First-principles data

compound  space group  method  remark  result
Mg₁₃Al₁₆  I4̄3m, #217  r²SCAN  -  calculated band gap E_g 0.00 eV
CaFe₂AsP  I4mm, #107  HSE  -  calculated band gap E_g 0.00 eV
Sr₂O(SO₄)  C2/m, #12  r²SCAN  -  hole effective mass along b 0.84 m0
La₈InAl₂  Immm, #71  r²SCAN  -  ε_1 at 633 nm -10; dielectric loss factor ε″ at 633 nm wavelength 24
arsenopyrite (FeAsS)  -  r2SCAN shifted to the HSE06 gap  -  refractive index at 589 nm for light polarized along b 4.68; refractive index at 3° from [001] at a wavelength of 589 nm 5.26; refractive index (589 nm, nearly ⊥ bc plane) 5.39
Sr2TbCu2GaO7  Ima2  r²SCAN  4f levels left out  energy above hull (E_hull) 0.0 meV atom⁻¹; ρ 6.34 g/cm³; M_tot (excl. 4f) 0.00 μB per formula unit
NaFeF₆  P4₂nm, #102  r2SCAN+U  -  m*_DOS (electrons) 9.3 m0; conduction band effective density of states N_c at 300 K 7.1e+20 cm⁻³; E(next same-spin CB) − E(lowest CB) 0.00 eV; ΔE from CBM to opposite-spin CBM 0.26 eV; hole effective mass m_h* 12 m0; valence-band density-of-states effective mass 5.8 m0
C₁₀H₁₁BrN₃O₃Re  P1̄, #2  r2SCAN+rVV10  -  m*_DOS (electrons) 5.6 m0; conduction band effective density of states N_c at 300 K 3.3e+20 cm⁻³; energy separation to the next conduction band 0.04 eV; hole effective mass m_h* 15 m0; valence-band density-of-states effective mass 8.9 m0; VB effective density of states at 300 K 6.7e+20 cm⁻³
AuSn₃Se₄  I4/mmm, #139  r2SCAN+rVV10  -  absorption cross section per unit volume of a small sphere in water from 400 to 700 nm 11 μm²/μm³; absorption cross section per unit volume of a small sphere in water from 700 to 1350 nm 3.5 μm²/μm³
Ca5Y3Se8  R-3m  r2SCAN+rVV10  -  absorption cross section per unit volume of a small sphere in water from 400 to 700 nm 5.1 μm²/μm³; absorption cross section per unit volume of a small sphere in water from 700 to 1350 nm 32 μm²/μm³
EuPaAs2  R-3m  r2SCAN+rVV10  -  Eu 5d orbital occupancy per atom 1.6; Eu 4f orbital occupancy per atom 6.8; occupied Eu 4f band center relative to the Fermi level -0.32 eV; Pa 6d orbital occupancy per atom 2.8; Pa 5f orbital occupancy per atom 1.6; occupied Pa 5f band center relative to the Fermi level -1.29 eV
Ce₃Br₇Cl  P3m1, #156  HSE  -  calculated band gap E_g 0.00 eV
SrAuSbTe₃  P2₁/m, #11  r2SCAN+rVV10  -  minimum Au–Au interatomic distance 2.85 Å; d_NN(Au–Te) 2.87 Å; d_NN(Sb–Te) 2.99 Å; d_NN(Sr–Te) 3.36 Å
TiRh  Cmmm, #65  r²SCAN  -  absorption cross section per unit volume of a small sphere in water from 400 to 700 nm 11 μm²/μm³; absorption cross section per unit volume of a small sphere in water from 700 to 1350 nm 4.2 μm²/μm³
α-Y₂Si₂O₇  -  r²SCAN  -  Y 4d orbital occupancy per atom 1.1; occupied Y 4d band center relative to the valence band maximum -3.13 eV; Si 3p orbital occupancy per atom 0.9; occupied Si 3p band center relative to the valence band maximum -4.30 eV; O 2p orbital occupancy per atom 5.1; occupied O 2p band center relative to the valence band maximum -2.66 eV
LaIrGe₂  Cmcm, #63  r²SCAN  -  mean La Bader volume 21.9 Å3; mean Ir Bader volume 22.9 Å3; mean Ge Bader volume 19.3 Å3